Computed values

r²SCAN molecular dynamics predicts that one impact of a neutral 25 eV Ar atom on GaN(0001), with three Cl for every four top Ga atoms (incident along the normal, on a line that passes 1.42 Å from Cl 1.8 Å above the top and 0.16 Å from Ga 0.1 Å below the top, slab at 0 K) (remark: one trajectory, not a mean) has an Ar projectile depth at deepest penetration (from the topmost host atom, positive downward) of -1.02 Å, a shortest distance reached between the projectile and any chlorine atom of 1.91 Å, a shortest distance reached between the projectile and any gallium atom of 1.78 Å, a shortest distance reached between the projectile and any nitrogen atom of 2.08 Å, a peak recoil kinetic energy of any single N atom in the slab of 0.94 eV and a peak recoil kinetic energy of any single Ga atom in the slab of 3.11 eV.
RPBE at r²SCAN's lattice predicts that the Li_{Ga} defect in zincblende gallium arsenide (q = -2, point group Td) has a Li–As separation averaged over 4 neighbours of the defect's lithium atom (64-site supercell, single-k-point sampling) of 2.374 Å.
rev-vdW-DF2 gives the band of the skeletal bend at C bonded to Mo and O (mixed with the skeletal bend at Mo bonded to five C and O; the 3rd highest in wavenumber of 4 such; one mode per cell) at the reacting site after the step Mo(CO)6 → Mo(CO)5* + CO on hydroxylated monoclinic HfO2(-111), with 2.3 terminal OH and 2.3 bridging OH per nm² (1.3 nm² cell) (remark: not checked against measurements; the product may have lower forms) an IIR per cell (E ⊥ surface) of 0.4 km/mol.
r2SCAN predicts that diffusion of the Li_{Ca}-V_{Ca} complex in alpha-calcium fluoride (path: the lowest for long-range travel, charge -3) (remark: the pair may not be bound; not checked against measurements) has an Em of 1.74 eV, an activation volume for migration (positive when the barrier increases with pressure) of 7.6 Å^3, a strain derivative of the migration barrier for biaxial strain in the (001) plane (tensile positive), minimum over orientations of -155 meV/%, a maximum ∂Em/∂ε_biax over orientations, (001) plane, tensile strain positive of 50 meV/%, a (∂Em/∂ε)_min over orientations, uniaxial stress along [110], tension positive of -65 meV/% and an upper limit over orientations of the slope of hopping barrier versus tensile strain, uniaxial loading along [110] of 60 meV/%.
r²SCAN+rVV10 gives adsorbed Br2 on a bare monoclinic ZrO2 (-111) surface (intact molecule, surface coverage 0.75 nm^-2) (remark: at best metastable, as a reacted form is lower in r2SCAN+rVV10) a sum of the net atomic Bader charges over the adsorbate of -0.10 e and a shift in the local vacuum level above the surface upon adsorption of -0.07 eV.
PBEsol on r²SCAN geometries gives an extra iridium atom in a borosilicate glass with four B to 15 Si atoms (total charge 0, sample mean over the set of cells) (remark: not checked against measurements; the glass is a bond-switching model) a migration barrier over 10 Å from the lowest-energy site of 1.90 eV.
r2SCAN predicts that the F-decorated V_O near the interface of SiO2 on Si0.75Ge0.25(110) strained to match Si (0.3 Å from interface 1 on the amorphous SiO2 side) (remark: one site in one model; includes a wider rearrangement of the stack; not checked against measurements) has a binding energy with respect to atomic F (positive = exothermic binding), q = -1 → -1 of 5.89 eV.
DD-PBE0 on HSE06 geometries predicts that a Ga_{Si}-Na_{i} pair in α-quartz silica (space group P3_221, #154) (charge +1, spin 1/2, about C1 symmetry, nucleus: Ga with 4 O at 1.75 to 1.97 Å, part of the defect, 1.97 Å from the atom with the most spin) (remark: HSE06, which gave the structure, may spread the hole too far; the isotropic part lacks core polarization) has a Fermi contact term for ⁶⁹Ga of -53.9 MHz and a b(⁶⁹Ga) (axial hf term, A∥ = a + 2b) of -1.18 MHz.
HSE06 gives B on Ge's site next to S on Ge's site in diamond-cubic Ge (space group Fd-3m) (at the measured lattice, charge 0, spin 1/2, about Cs symmetry, nucleus: Ge with 4 Ge at 2.45 Å, 6.12 Å from the atom with the most spin, mean of 2 alike) a Voronoi atomic spin population ρ of 0.021 electrons, a PAW-sphere s spin population of the atom of 0.003 electrons and a site-projected net spin of p character (PAW sphere) of 0.010 electrons.
HSE06 on r²SCAN+rVV10 geometries gives polar orthorhombic (Pca21) HfO2 with Sc on 9.38% of the cation sites and V on 9.38% of the cation sites (zero stress, one Hf26Sc3V3O64 SQS supercell, coherent switching path through the t-phase) (remark: the tetragonal structure is distorted) a calculated VBM–CBM gap (at the transition state) of 3.48 eV.
r2SCAN gives the N_{O} defect in θ-alumina (space group C2/m, #12) (3-fold Al-coordinated O site, mean distance 1.83 Å, total magnetic moment 0 μB for q = +3 and 1 μB for q = +2) (remark: it has rearranged away from the named sites; the same atoms are lower as another defect; one vibration describes it poorly; one charge would lose its carrier to a band; from an extrapolated curve; such values missed their lab check) a Huang–Rhys factor in charge state +3, starting from the geometry of charge state +2 of 22.
rev-vdW-DF2 predicts that the band of the Ge-O stretch of OH bonded to Ge (one mode per cell) at the reacting site after the step H2O(g) → OH* + H* (at neighbouring atoms of two dimers in one row (bare Ge and bare Ge)) on Si(001)-2×1 surface without adsorbates (simulation cell of 2.4 nm²) (remark: not checked against measurements; the product may have lower forms) has an IIR per cell (E ⊥ surface) of 24 km/mol.
LAK on r²SCAN geometries gives an In atom (bonded to 6 O at 2.10 to 2.61 Å) in amorphous In-Ga-Zn oxide (In:Ga:Zn = 2:3:1) (defect-free, quenched sample 7) (remark: such values missed their lab check, which had only other elements; a learned potential made the glass) a quadrupole coupling constant C_Q of ¹¹⁵In of 155 MHz.
PBEsol (partly with r²SCAN force constants) + T-matrix and Boltzmann transport gives Ta on In's site in ZnInGaO4 (space group R3m) (ordered model, charge +2, no free-carrier scattering, 1e20 defects/cm³, averaged over directions) (remark: the same calculation in r2SCAN missed its lab check on dopants that give free carriers; the defect's scattering is probably a little low; the real, disordered material conducts heat much less well; probably a little high, from the phonon mesh) an additional thermal resistivity at 300 K of 11 m K/kW.
r2SCAN gives the complex of an interstitial C atom and a substitutional P_Ru defect in hexagonal Ru (ruthenium) (space group P6_3/mmc, #194) (96-site supercell, pair separation 4.55 Å, 1 common host neighbor, C coordinated by 6 Ru) an off-center displacement of P of 0.19 Å.
r2SCAN predicts that an O atom (bonded to 3 In and 1 Ga; 3.18 Å from the defect) at an O vacancy (charge +2; the missing O was bonded to 4 In; nearest metals In at 2.2 Å, In at 2.4 Å, In at 2.6 Å, In at 2.7 Å and In at 3.5 Å) in a-In-Ga-O (cation ratio In:Ga = 2:1) (remark: such values missed their lab check; a learned potential made the glass) has a C_Q (e²qQ/h) of ¹⁷O of -2.47 MHz and a quadrupole asymmetry parameter η of 0.56.
PBEsol on rescaled r²SCAN geometries predicts that a free-standing [010] NW (diameter 0.49 nm) of orthorhombic AlCu3 (space group Pmmn, #59) (8 atoms per axial period (Al2Cu6), setting with b longer than a) (remark: not checked against measurements; run without spin, though it may be magnetic) has an energy per atom relative to the bulk crystal at 0 K of 1.150 eV atom⁻¹ and an energy relative to bulk, normalised to the nominal surface area (T = 0 K) of 1.88 J m-2.
r2SCAN gives hexagonal Re (rhenium) (space group P6_3/mmc, #194) (pure shear stress on the (0001) plane in the [2-1-10] direction) (remark: in r2SCAN the structure is unstable, or nearly so, even before it's strained) a linear-elastic shear modulus of 165 GPa.
harmonic transition-state theory on rev-vdW-DF2 predicts that the dissociation of adsorbed Al(CH3)2Cl into adsorbed Al(CH3)Cl and CH3 on the Al-terminated NiAl(100) surface (remark: this method missed its lab check on barriers; it probably has a faster way to split) has a lg(k_fwd/s⁻¹) at 200 °C of 12.4, a lg(k_fwd/s⁻¹) at 300 °C of 12.4, a lg(k_fwd/s⁻¹) at 400 °C of 12.3, a log10 of the reverse rate coefficient in s⁻¹ per surface site at 300 °C, for unit coverages of the reacting species of 7.5 and a common logarithm of the reaction probability per molecule striking the surface from the gas at 300 °C of 0.0.
rev-vdW-DF2//r²SCAN+rVV10 gives the etch reaction CaO(s) + 2 HCl(g) + 2 CO(g) → CaCl2(CO)2(g) + H2O(g) of crystalline CaO (space group Fm-3m) (remark: only r2SCAN+rVV10 has a lab check's verdict) a net reaction energy per atom removed of 0.11 eV.
r²SCAN+rVV10 gives rs-Al0.67Sc0.33N with 2.08 cation% Zn and 2.08 cation% Hf (zero pressure, one Al30Sc16HfZnN48 SQS) an average Bader charge of Al of 2.52 e, an average Bader charge of Sc of 1.89 e, an average Bader charge of Zn of 1.16 e, an average Bader charge of Hf of 2.42 e and an average Bader charge of N of -2.28 e.
PBEsol gives a 5-atom Sb cluster on β-Si3N4(10-10) with 4.5 NH2 and 4.5 NH per nm² (lowest form found, unreacted with the surface) (remark: the same calculation in r2SCAN+rVV10 missed its lab check) an island binding energy per atom with respect to well-separated adatoms (> 0 if bound) of 1.96 eV, a detachment energy of one atom to an isolated adatom of 1.29 eV, a binding energy per atom relative to free atoms (positive = bound) of 2.52 eV and an energy to split into supported clusters of 3 and 2 atoms of 1.42 eV.
r2SCAN predicts that the Ru_{i} defect in magnesium aluminate spinel (space group Fd-3m, #227) has a dNN(Ru–O) at q = +5 of 1.90 Å, a dNN(Ru–O) at q = +3 of 2.01 Å, a dNN(Ru–O) at q = +2 of 2.06 Å, a dNN(Ru–O) at q = +1 of 2.07 Å, a dNN(Ru–O) at q = -1 of 2.07 Å and a dNN(Ru–O) at q = -2 of 2.08 Å.
rev-vdW-DF2//r²SCAN+rVV10 predicts that the reaction Fe* + NH3(g) → Fe(NH3)* at a top Fe atom (originally bonded to 5 Cl) on FeCl2(10-14) (1.50 nm² cell) (remark: not checked against measurements; its electronic state is in doubt) has a ΔE_rxn for the ligand-uptake step of -0.95 eV.